compound & symmetry & case & method & resistivity–mean free path product in the basal plane [10⁻¹⁶ Ω m²] & c-axis resistivity–mean free path product [10⁻¹⁶ Ω m²] & energy relative to the unstrained structure [meV per atom] & applied uniaxial stress (σ > 0 for tension) [GPa] \\
\hline
Cu & Fm-3m & +2% uniaxial strain along [111] & DFT-PBEsol & 6.554 & 6.614 & 2.793 & 4.194 \\